Simulation summary

1. ScSbSe2Te, sheet, two layers, parallel, Te over Se: HSE (remark: doubtful) ionisation energy 3.87 eV
2. WSeTe, sheet, bilayer, one layer rotated by 180°, Te at the hollow site: r2SCAN+rVV10 (remark: doubtful) ionisation energy 5.50 eV
3. BiSbS3, sheet, two layers, parallel, S over S: PBE+D3(BJ) (remark: doubtful) ionisation energy 6.03 eV
4. PtSe2, sheet, two layers, parallel, Se over Pt: PBE+D3(BJ) ionisation energy 5.13 eV
5. indium(II) sulfide, sheet, bilayer, parallel stacking, S over In: PBE0@PBE ionisation energy 6.88 eV
6. tin zinc selenide (SnZnSe2), sheet: DFT-LDA (remark: doubtful) ionisation energy 6.58 eV
7. Bi2Se2Te, sheet, 180°-twisted bilayer, Se-on-Se stacking: HSE06@PBE ionisation energy 5.98 eV
8. BiSbSe2Te, sheet: HSEsol (remark: doubtful) ionisation energy 6.00 eV
9. GeBiSbTe4, sheet: HSE (remark: doubtful) ionisation energy 5.40 eV
10. MoSTe, sheet, bilayer, parallel stacking, S over Mo: PBE+D3(BJ) (remark: doubtful) ionisation energy 3.37 eV
11. ordered GaSe0.5S0.5, sheet: HSE06@PBE (remark: doubtful) ionisation energy 6.44 eV
12. GST-124, sheet: DFT-LDA (remark: doubtful) ionisation energy 4.82 eV